DFT results

HSE06 on r2SCAN+rVV10 geometries run on (010) 180° domain wall in orthorhombic Pca21 ZrO2, with the tetragonal pattern reversed and the polar layers in register, which is locally Pbca, at +2% biaxial strain across the polar axis (remark: not checked against measurements) finished: wall energy = 58.5 mJ/m², collective domain-wall motion barrier (one step, O crossing the cation plane) = 257.8 mJ/m²